optB88-vdW//r²SCAN+rVV10 run on TiN (100), bare, reaction [C2H5S2]* + Ru(EtCp)2 → EtCp* + [C2H5S2]Ru(EtCp)* (Ru(EtCp)2 = bis(ethylcyclopentadienyl)ruthenium) at a full inhibitor layer of 1,2-ethanedithiol (bound by ethanedithiol → C2H5S2* + ½ H2; 3.4 per nm²), less one molecule per cell,, 1.78 nm² cell (remark: not checked against measurements; other bonds change too; the reference layer relaxed to a lower form) finished: ΔEr for forming the adsorbed products from the non-interacting reactants = -0.04 eV
r²SCAN+rVV10 run on amorphous SiO2 with 4.1 OH per 100 Å² of surface, hydridodimethylaluminium adsorbed on a full inhibitor layer of (dimethylamino)trimethylsilane (bound by SiMe3(NMe2) + H* → SiC3H9* + C2H7N; 2.8 per nm²), 1.45 nm² cell (remark: one patch of a glass that a learned potential made; the slab has a lower form) finished: minimum interatomic distance between Al of the adsorbed molecule and O of the substrate surface = 2.04 Å, elevation of the precursor's Al above the highest non-hydrogen atom of the undisturbed layer = -2.0 Å, q_Bader of the adsorbed molecule = 0.08 e
transition-state theory on optB88-vdW//r²SCAN+rVV10 run on bare copper(111), reaction [C6H6N]* + Si(NCO)4 → NCO* + [C6H6N]Si(NCO)3 at a full inhibitor layer of aniline (bound by aniline → C6H6N* + ½ H2; 5.4 per nm²), less one molecule per cell,, 1.48 nm² cell, gas at 10 Pa (remark: not checked against measurements; a higher saddle may lie on the way; a lower path may exist; an inhibitor lifts off the surface, over an unknown barrier; an unconfirmed saddle; its electronic state is in doubt; the true top may be higher; with estimated vibrations) finished: log10 of the net rate per site in s⁻¹ at 150 °C, ignoring competing reactions = -8.4, log10 of the net rate per site in s⁻¹ at 250 °C, ignoring competing reactions = -7.2, log10 of the net rate per site in s⁻¹ at 350 °C, ignoring competing reactions = -6.3
transition-state theory on optB88-vdW//r²SCAN+rVV10 run on bare ruthenium(0001), reaction Hf(NMe2)4 → Hf(NMe2)3* + NMe2* (Hf(NMe2)4 = tetrakis(dimethylamido)hafnium) at a full inhibitor layer of octylphosphonic acid (bound by OctPO3H2 → PC8H18O3* + ½ H2; 5.7 per nm²), less one molecule per cell,, 1.57 nm² cell, gas at 10 Pa (remark: not checked against measurements; a surface atom is drawn up, over an unknown barrier; from a constrained structure, not a true saddle; the reference layer relaxed to a lower form; with estimated vibrations) finished: log10 of the surface reaction rate constant relative to the adsorbed state, k in s⁻¹, T = 250 °C = -72.9
r²SCAN+rVV10 run on amorphous HfO2 with 6.7 OH per 100 Å² of surface, reaction O-[C2H6ClSi]* + Hf(NMe2)4 → O-Hf(NMe2)3* + [C2H6ClSi]NMe2 (Hf(NMe2)4 = tetrakis(dimethylamido)hafnium) at a full inhibitor layer of dichlorodimethylsilane (bound by SiMe2Cl2 + H* → SiC2H6Cl* + HCl; 3.3 per nm²), 1.19 nm² cell (remark: an unconfirmed saddle; one patch of a glass that a learned potential made) finished: transition-state Si–N distance (reacting atoms) = 2.76 Å, transition-state Hf–O distance (reacting atoms) = 4.72 Å, transition-state Si–O distance (reacting atoms) = 1.65 Å, transition-state Hf–N distance (reacting atoms) = 2.12 Å
r²SCAN+rVV10 run on bare tungsten(110), reaction Si(OH)(OtBu)3 → Si(OtBu)3* + OH* (Si(OH)(OtBu)3 = tris(tert-butoxy)(hydroxy)silane) at a full inhibitor layer of (dimethylamino)trimethylsilane (bound by SiMe3(NMe2) → SiC5H14N* + ½ H2; 2.0 per nm²), 1.48 nm² cell (remark: an unconfirmed saddle; its electronic state is in doubt) finished: transition-state Si–O distance (reacting atoms) = 2.53 Å, transition-state O–W distance (reacting atoms) = 2.26 Å
transition-state theory on rev-vdW-DF2//r²SCAN+rVV10 run on amorphous Al2O3 with 7.2 OH per 100 Å² of surface, reaction O-H* + SiMe2(NMe2)2 → O-SiMe2(NMe2)* + HNMe2 (SiMe2(NMe2)2 = bis(dimethylamino)dimethylsilane), 1.11 nm² cell, gas at 10 Pa (remark: this method missed its lab check on sticking probabilities; one patch of a glass that a learned potential made; the slab has a lower form) finished: log10 of the net rate per site in s⁻¹ at 150 °C, ignoring competing reactions = -0.2, log10 of the net rate per site in s⁻¹ at 250 °C, ignoring competing reactions = -1.2, log10 of the net rate per site in s⁻¹ at 350 °C, ignoring competing reactions = -1.8
r²SCAN+rVV10 run on amorphous Si3N4 with 4.3 NH2 and 4.3 NH per nm², carrying the product of N-H* + MoCp2H2 → N-MoH2(C5H5)* + CpH, reaction MoH2(C5H5)* + H2 → MoH3(C5H5)* + H* (with that H on an atom that held the fragment), 1.16 nm² cell (remark: its edge-sharing tetrahedra may be unusually reactive; one patch of a glass that a learned potential made; the slab has a lower form) finished: newly formed H-N bond length in the product = 1.02 Å, newly formed Mo-H bond length in the product = 1.76 Å
transition-state theory on r²SCAN+rVV10 run on wurtzite CoO(0001) with 5.7 bridging OH per nm² (a model of cobalt's native oxide), tricarbonyl(trimethylenemethane)ruthenium adsorbed on a full inhibitor layer of butanethiol (bound by BuSH + OH* → C4H9S* + H2O; 5.7 per nm²), less one molecule per cell,, 1.40 nm² cell, gas at 10 Pa (remark: not checked against measurements; with estimated vibrations) finished: log10 of the equilibrium fractional coverage by the intact molecule at 250 °C, ignoring reactions = -9.6
r²SCAN+rVV10 run on hydroxylated m-ZrO2(-111) with 4.5 bridging OH/nm², reaction Ru(C6H6)(chd) → Ru(C6H6)* + chd (Ru(C6H6)(chd) = (benzene)(1,3-cyclohexadiene)ruthenium), 1.33 nm² cell (remark: not checked against measurements) finished: ΔEr for forming the adsorbed products from the non-interacting reactants = 0.57 eV, ΔE_rxn (separated reactants → separated products) = 1.23 eV, reaction energy including product desorption, relative to the separated reactants, with the surface annealed = 1.02 eV, energy required to desorb the gaseous product = 0.67 eV
rev-vdW-DF2//r²SCAN+rVV10 run on bare Mo(110), reaction Al(iBu)3 → C12H26Al* + H* (by C-H scission; Al(iBu)3 = triisobutylaluminium) at a full inhibitor layer of butanethiol (bound by BuSH → C4H9S* + ½ H2; 5.9 per nm²), less one molecule per cell,, 1.54 nm² cell (remark: not checked against measurements; an unconfirmed saddle) finished: transition-state energy referenced to the reactants at infinite separation = 0.91 eV, ETS − EIS, with the adsorbed state as initial state (IS) = 1.55 eV, ΔE‡ shift of the TS level by the inhibitor (inhibited − uninhibited, best site on each) = 3.04 eV
transition-state theory on r²SCAN+rVV10 run on dimerized Si(100)-(2×1) slab bearing one NH2 per dimer along one side of the row and one H per dimer along the other, reaction Ru(tmm)(CO)3 → Ru(tmm)(CO)2* + CO (Ru(tmm)(CO)3 = tricarbonyl(trimethylenemethane)ruthenium), 1.18 nm² cell, gas at 10 Pa (remark: this method missed its lab check on sticking probabilities) finished: log10 of the net rate per site in s⁻¹ at 150 °C, ignoring competing reactions = -15.2, log10 of the net rate per site in s⁻¹ at 250 °C, ignoring competing reactions = -12.3, log10 of the net rate per site in s⁻¹ at 350 °C, ignoring competing reactions = -10.3, log10 of the net rate per site in s⁻¹ at 450 °C, ignoring competing reactions = -8.8
RPBE//r²SCAN+rVV10 run on pristine cubic TaN(100), distorted, aniline adsorbed, 1.54 nm² cell (remark: not checked against measurements; a structure isn't fully relaxed; its electronic state is in doubt; the ideal slab's distortion is peculiar to this cell) finished: molecular ΔE_ads (negative for binding) = -0.26 eV
transition-state theory on rev-vdW-DF2//r²SCAN+rVV10 run on model ruthenium native oxide, disordered RuO2 on Ru(0001), OH density 3.8 per nm², reaction O-H* + HfCp2Cl2 → O-Hf(C5H5)2Cl* + HCl (HfCp2Cl2 = dichlorobis(cyclopentadienyl)hafnium), 1.57 nm² cell, gas at 10 Pa (remark: this method missed its lab check on sticking probabilities; a lower path may exist; includes a rearrangement of the surface; its electronic state is in doubt; one patch of a glass that a learned potential made) finished: Arrhenius activation energy of the surface reaction starting from the adsorbed state at 250 °C = 0.57 eV, log10 of the surface reaction rate constant relative to the adsorbed state, k in s⁻¹, T = 250 °C = 7.6
transition-state theory on optB88-vdW//r²SCAN+rVV10 run on bare platinum(111), reaction C5H7O2* + H2 → Hacac + H* at a full inhibitor layer of acetylacetone (enol) (bound by Hacac → C5H7O2* + ½ H2; 2.4 per nm²), 1.67 nm² cell, gas at 10 Pa (remark: r2SCAN+rVV10 missed its lab check on layers' densities and losses; the saddle may be that of another motion) finished: Arrhenius activation energy of the surface reaction starting from the adsorbed state at 250 °C = 0.53 eV, log10 of the surface reaction rate constant relative to the adsorbed state, k in s⁻¹, T = 250 °C = 5.4, log10 of the back-reaction rate constant in s⁻¹ at 250 °C = 4.9, log10 of the reactive uptake coefficient at 250 °C = -6.6
transition-state theory on ωB97M-V//r²SCAN+rVV10 run on amorphous Ta2O5 with 4.7 OH nm⁻² after the reaction O-H* + MoOF4 → O-MoOF3* + HF, reaction MoOF3* + H2 → MoHOF2* + HF, 1.27 nm² cell, gas at 10 Pa (remark: not checked against measurements; an unconfirmed saddle; one patch of a glass that a learned potential made; the precursor's own reaction is doubtful; the slab has a lower form; with estimated vibrations) finished: Arrhenius activation energy of the surface reaction starting from the adsorbed state at 250 °C = 1.35 eV, log10 of the surface reaction rate constant relative to the adsorbed state, k in s⁻¹, T = 250 °C = -1.9, log10 of the reactive uptake coefficient at 250 °C = -14.5